* HfCo₄Ag (space group F4̄3m): r2SCAN interband ε2 (3 eV) 14, interband ε2 (5 eV) 8.8
* Sc₆GaP₂Se₃ (space group C2/m): r2SCAN interband ε2 (0.5 eV) 25, interband ε2 (0.75 eV) 14, interband ε2 (1 eV) 16, interband ε2 (1.25 eV) 15, interband ε2 (1.5 eV) 12, interband ε2 (2 eV) 9.0
* Ni5GeP (space group P4/mmm): r2SCAN interband ε2 (0.5 eV) 46, interband ε2 (0.75 eV) 39, interband ε2 (1 eV) 54, interband ε2 (1.25 eV) 46, interband ε2 (1.5 eV) 36, interband ε2 (2 eV) 18
* YCo₃Ni₂ (space group P6/mmm): r2SCAN interband ε2 (0.5 eV) 91, interband ε2 (0.75 eV) 67, interband ε2 (1 eV) 42, interband ε2 (1.25 eV) 31, interband ε2 (1.5 eV) 25, interband ε2 (2 eV) 22
* TiPt2Al2 (space group Pmmn): r2SCAN interband ε2 (0.5 eV) 33, interband ε2 (0.75 eV) 38, interband ε2 (1 eV) 30, interband ε2 (1.25 eV) 22, interband ε2 (1.5 eV) 22, interband ε2 (2 eV) 19
* Na₂NiH₅ (space group P4/mmm): r2SCAN interband ε2 (3 eV) 0.25, interband ε2 (5 eV) 5.2
* Sn₅SbTe₄ (space group I4/m): r²SCAN+rVV10 interband ε2 (3 eV) 12, interband ε2 (5 eV) 2.2
* BaRh₃Ge₂ (space group Imma): r2SCAN interband ε2 (3 eV) 8.9, interband ε2 (5 eV) 7.2